Calculations on interstitial vanadium in Si (net spin 3 μB at charge +2 and 4 μB at charge +1) with HSE06 hybrid DFT (remark: this level is far from its measurements; such energies were too low in their lab check) yield a vertical luminescence energy for conduction-band electron capture, initial defect charge +2 of 0.69 eV, a vertical optical ionization energy, electron to the conduction band, initial charge state +1 of 0.73 eV, a vertical emission energy for radiative hole capture at charge state +1 of 0.41 eV and an E_abs for hole photoemission to the valence band from q = +2 (vertical) of 0.45 eV.
With transition-state theory on optB88-vdW//r2SCAN+rVV10, we obtain for dicarbonyl(methylcyclopentadienyl)(nitrosyl)molybdenum adsorbed on a full inhibitor layer of bis(dimethylamino)dimethylsilane (bound by SiMe2(NMe2)2 + H* → SiC4H12N* + C2H7N; 1.8 per nm²) on amorphous Al2O3 with 7.2 OH per nm² (1.11 nm² cell, gas at 10 Pa) (remark: not checked against measurements; one patch of a glass that a learned potential made; the slab has a lower form; with estimated vibrations) a log10 of the fractional coverage of physisorbed or chemisorbed intact molecules in equilibrium with the gas at 250 °C, not counting reactions of -6.8.